## reaction Mo(CH2CHCH2)Cp(CO)2(g) + 8 H2O(g) → Mo(s) + 10 CO(g) + 13 H2(g)
RPBE//rev-vdW-DF2 results
remark: this method missed its lab check, putting depositions too far uphill
electronic reaction energy: 13.47 eV
reaction free energy with each gas at 1 bar (200 °C): 1.68 eV
reaction free energy with each gas at 1 bar (300 °C): -0.17 eV
reaction free energy with each gas at 1 bar (400 °C): -2.05 eV